{"compound": "RuO(acac)* dissociation to Ru(acac)* + O* on the (10-11) surface of ruthenium", "system": "acac: acetylacetonate", "method": "rev-vdW-DF2", "Ru-O distance in the transition state (breaking bond) [Å]": 2.61, "magnitude of the transition state's imaginary frequency (rigid slab) [cm-1]": 153, "net Bader charge on the adsorbate in the transition state [e]": -1.21, "zero-point correction to the forward barrier [eV]": -0.04}